First-principles data

formula & symmetry & system & functional & remark & result \\
\hline
ZnInGaO$_{4}$ & R3m & Er atom occupying an In lattice site & DD-RSH-CAM & the carriers may be the host's own; a charge may not be stable & upper limit of the stable charge-state range 2 e \\
substitutional Bi on the W site in freestanding 2H-WSe2 monolayer & - & - & dielectric-dependent range-separated hybrid r2SCAN & - & largest stable q (signed) 1 e; most negative thermodynamically stable charge -2 e \\
alpha-GeTe & R3m & Ir on Ge's site & DD-RSH-CAM & a further charge may be stable; this method missed its lab check & upper limit of the stable charge-state range 1 e; minimum stable charge q_min -3 e \\
trigonal YOF & - & Ti_i & HSE06 & a lower state may be missing; a further charge may be stable; this method missed its lab check & upper limit of the stable charge-state range 4 e; minimum stable charge q_min 0.00 e \\
GaAl7N8 & Cm & interstitial W, an ordered alloy & DD-RSH-CAM & a lower state may be missing; a further charge may be stable; this method missed its lab check & upper limit of the stable charge-state range 6 e \\
2H-WS2 & P63/mmc & In on W's site & DD-RSH-CAM & this method missed its lab check & upper limit of the stable charge-state range 0.00 e; minimum stable charge q_min -2 e \\
α-quartz SiO2 & P3_221 & C_i & DD-RSH-CAM & a lower state may be missing; the carriers may be the host's own; a charge may not be stable; this method missed its lab check & upper limit of the stable charge-state range 4 e \\
ordered Sc0.125Al0.875N & Cm & Ru_i, alloy with an ordered atomic arrangement & DD-RSH-CAM & a lower state may be missing; a charge may not be stable; the carriers may be the host's own; this method missed its lab check & upper limit of the stable charge-state range 4 e \\
As2Se3 & C2/m & Cu_i & r2SCAN+rVV10 with HSE06 band edges & a lower state may be missing; this method missed its lab check & upper limit of the stable charge-state range 1 e; minimum stable charge q_min -1 e \\
tetragonal PbTiO3 & P4mm & Mo_i & r2SCAN with HSE06 band edges & a lower state may be missing; a further charge may be stable & upper limit of the stable charge-state range 6 e; minimum stable charge q_min 2 e \\
alpha-Si3N4 & P31c & vanadium on the silicon site, substitutional on Wyckoff letter c (multiplicity 6), nitrogen coordination number 4, mean neighbour distance 1.74 Å & r2SCAN with HSE06 band edges & this method missed its lab check & upper limit of the stable charge-state range 1 e \\
α-GaN & - & As_N & HSE06 & - & upper limit of the stable charge-state range 1 e; minimum stable charge q_min 0.00 e \\